Computed values

According to r2SCAN meta-GGA, Y3Pt2Ga9 in Immm has an E_form of -0.8 eV per atom. At the r2SCAN meta-GGA level, ordered W0.75Mo0.25 in Fm-3m shows an E_form of 0.0 eV per atom. According to r²SCAN+D4, FrLiAl4Sb2Te4 in P1 has an E_form of -0.7 eV per atom. At the r²SCAN+rVV10 level, Sn2GeS3 in Pmn2_1 shows an E_form of -0.4 eV per atom. According to r2SCAN meta-GGA, LiAlC in Pnma has an E_form of -0.2 eV per atom. At the r²SCAN+rVV10 level, Zn2GaGeSiAs5 in C222_1 shows an E_form of -0.3 eV per atom. At the HSE06 hybrid DFT level, YMn4Al7Te16 in P-4 shows an E_form of -0.7 eV per atom. According to r2SCAN meta-GGA, Sr6Mn2TiGe3O18 in P-3m1 has an E_form of -2.7 eV per atom. According to r2SCAN meta-GGA, Zr3Pt in P4_2/nbc (spin polarization neglected) has an E_form of -0.6 eV per atom. At the r2SCAN meta-GGA level, Zr2NbC3 in C2/m shows an E_form of -0.9 eV per atom. At the r2SCAN meta-GGA level, PbNb8O21 in P2/c shows an E_form of -2.8 eV per atom. At the r²SCAN+rVV10 level, orthorhombic tungsten hexafluoride shows an E_form of -2.9 eV per atom. Experimentally, WF6 (phase not stated) has a formation enthalpy of -418.2 kcal/mol (solid, referred to 298 K, above its melting point). At the r²SCAN+rVV10 level, AuIn11Si12Se36 in C2 shows an E_form of -0.6 eV per atom. At the r2SCAN meta-GGA level, Ni43Au14Al2 in P-3 shows an E_form of 0.0 eV per atom. At the r²SCANh level, Ca6Cu6BiSbP4 in Amm2 shows an E_form of -0.7 eV per atom. At the r2SCAN meta-GGA level, BaSr3Ga2Nb2O12 in Ibam shows an E_form of -3.0 eV per atom.